Simulation summary

Calculations on the step in which adsorbed CH3C(CH)CH2 and adsorbed O react to give adsorbed CH3C(CH)CH and adsorbed OH on Mo(321) with r2SCAN+rVV10//rev-vdW-DF2 (remark: not checked against measurements) yield a ΔE_r (each adsorbed species calculated separately) of 0.06 eV. With r2SCAN on r2SCAN+rVV10 geometries, we obtain for a surface O atom (bonded to H, and to Si of the adsorbate; donating an H bond to O; 0.4 Å above the adsorbate-free surface's top heavy atom) beside reacted Si2H6 (split into SiH3 (on Si) and H4OSi (with OH from the slab, with no bond to the surface)) on Si(100)-(2×1) slab with one OH at the same end of every dimer in a row and one H at the opposite end (coverage 0.85 per nm²) (remark: other products may be lower) a ground-state QTAIM charge of O of -1.53 e and a Bader charge on O in the core-hole state, including the charge of the hole of -0.94 e. With HSE06 hybrid DFT, we obtain for Zn at the Si position in 4H-carborundum in P6_3mc (4H polytype, charge -1, spin 1/2, on the hexagonal site of Si, about Cs symmetry, nucleus: C with 4 Si at 1.88 to 1.89 Å, 2.94 Å from the atom with the most spin) an isotropic ¹³C hyperfine coupling constant of 9.99 MHz, a ¹³C anisotropic hyperfine parameter b (A∥ = a + 2b) of 4.01 MHz, a ∫(ρ↑ − ρ↓) dV over the atom's Voronoi cell of 0.036 electrons, a local s-channel spin population (PAW-sphere projection) of 0.002 electrons and an atomic p spin population ρ_p (PAW sphere) of 0.021 electrons. With r2SCAN with HSE06 band edges, we obtain for Cu at the Li position in ferroelectric lithium metaniobate in R3c (remark: the carriers may be the host's own; a charge may not be stable; a further charge may be stable; this method missed its lab check) a max. stable charge state q of 4 e. Calculations on interstitial Hf in monoclinic hafnium(IV) oxide in P2_1/c (charge -1, spin 1/2, about C1 symmetry, nucleus: Hf with 7 O at 2.08 to 2.32 Å and 1 Hf at 2.61 Å, 2.61 Å from the atom with the most spin) with r2SCAN on HSE06 geometries yield a ∫(ρ↑ − ρ↓) dV over the atom's Voronoi cell of 0.112 electrons. With r2SCAN meta-GGA, we obtain for an O atom (bonded to 2 Ga and 1 Zn; 3.85 Å from the defect) at interstitial H (charge +1; as a hydroxyl; nearest metals Ga at 2.4 Å, Ga at 2.5 Å, Ga at 2.5 Å, Zn at 2.6 Å and Zn at 2.7 Å) in non-crystalline Ga-Zn oxide of metal composition Ga:Zn = 1:1 (remark: such values missed their lab check; a learned potential made the glass) a ¹⁷O quadrupole coupling constant (C_Q) of 5.91 MHz and a quadrupolar asymmetry parameter η_Q of 0.61. With r2SCAN on r2SCAN+rVV10 geometries, we obtain for an O atom (bonded to C and Al) of intact adsorbed AlMe2(OiPr) on α-cristobalite SiO2(101) surface with 2.4 OSi(CH3)3 and 2.4 OH groups per nm² (coverage 0.61 per nm²) (remark: one of several forms of this termination) a ground-state QTAIM charge of O of -1.40 e, a Bader charge on O in the core-hole state, including the charge of the hole of -0.78 e and an increase in the adsorbate's Bader electron population with the core hole (an overestimate of the charge transfer) of 0.10. Calculations on the initial uptake of MoCl5 after the inhibitor 2,2,6,6-tetramethyl-3,5-heptanedione (enol) (100 Pa; a layer with a one-molecule gap in each cell wherever it stays) on bare Mo(110) surface versus an amorphous Si3N4 surface with 4.3 NH2 per nm² and 4.3 NH per nm² (precursor at 10 Pa) with transition-state theory on r2SCAN+rVV10 (no better than guessing on published processes) (remark: this method missed its lab check on sticking probabilities; first steps on ideal surfaces, not a film's selectivity; one patch of a glass that a learned potential made; the slab has a lower form; this approach missed its lab check on selectivity; uptake on Mo(110) may be too high; uptake on Si3N4 may be too high) yield a log10 of the uptake rate ratio of Mo(110) to Si3N4 at 250 °C of 0.0, a log10 of the uptake rate ratio of Mo(110) to Si3N4 at 400 °C of 0.1 and a log10 of the uptake rate ratio of Mo(110) to Si3N4 at 550 °C of 0.5. With ωB97X-D3(BJ), we obtain for the gas-phase reaction MoO2Br2 + SiH(OSiH3)3 → MoH(O)(OSi(OSiH3)3)Br2 (second reactant: a molecular model of a hydride; surface modeled: silica) a d(Si–H) of the broken bond in the product of 3.77 Å, a Mayer bond order of the broken Si-H bond in the product of 0.00, a new Mo–H bond length in the product of 1.66 Å, a Mayer bond order between the newly bonded Mo and H atoms in the product of 0.91, a new Si–O bond length in the product of 1.66 Å and a Mayer bond order between the newly bonded Si and O atoms in the product of 1.06. Calculations on an O atom (neighbours Ga at 2.03 Å (which has 5 O), In at 2.04 Å (4 O), In at 2.22 Å (6 O); 2.34 Å from the defect) at an O vacancy (charge +2; the missing O was bonded to 2 In and 1 Ga; nearest metals In at 2.3 Å, In at 2.5 Å, Ga at 3.0 Å, In at 3.2 Å and Ga at 3.4 Å) in glassy InGaZnO4 (1 eV broadening, energy scale calibrated to ZnO's measured peak) with r2SCAN with a full core hole (remark: such values missed their lab check; a learned potential made the glass) yield an O K-edge absorption onset at a cross section of 0.25 Mb of 531.07 eV, an intensity-weighted mean energy of the O K-edge absorption (528–548 eV) of 538.24 eV, a photon energy of the 1st of 4 absorption maxima at the oxygen K edge of 532.4 eV, an energy position of oxygen K-edge XANES peak 2 of 4 of 534.0 eV, an O K-edge XAS peak energy E_peak (3rd of 4) of 539.0 eV and a location of the 4th of 4 maxima in the O K-edge absorption cross-section of 542.4 eV. With r2SCAN+rVV10, we obtain for a (001)-oriented SrRuO3/P4mm-BaTiO3/SrRuO3 heterostructure with RuO2-terminated electrodes under short-circuit boundary conditions (17 cation planes thick, ending in BaO, cubic perovskite SrRuO3 strained to fit the film, abrupt single-domain model, with Sr in place of all the outermost cations at its top interface, polarized away from the top interface, at the interface that the polarization points toward) (remark: not checked against measurements) an interfacial separation (outermost film cations to first electrode plane) of 1.98 Å, an electrode rumpling (first atomic layer) of 0.04 Å, a Q_Bader/A of the electrode's nearer half of -1.79 e/nm², a mean Bader charge q_Bader of the film's outermost O of -1.19 e and a z(outermost O) − z(outermost cations) in the film (z pointing outward) of -0.10 Å. Calculations on an adsorbed F atom on the Al-terminated RuAl(100) surface precovered with 4.7 I atoms/nm² (1.07 nm² cell) with RPBE//rev-vdW-DF2 (remark: the same calculation in rev-vdW-DF2 missed its lab check on clean surfaces) yield an adsorption energy E_ads (negative = bound) of -5.03 eV and a change in E_ads with respect to the pristine surface (positive = less strongly bound) of 0.53 eV.